{"compound": "rearranged amorphous Si3N4 with NH2 and NH groups", "system": "one impact of a neutral 25 eV Ar atom, incident along the normal, on a line that passes 1.32 Å from N 3.1 Å below the top and 1.86 Å from N 2.8 Å below the top, slab at 0 K", "method": "r2SCAN molecular dynamics", "remark": "one trajectory, not a mean; a learned potential made the glass", "max. recoil KE of any H slab atom [eV]": 0.76}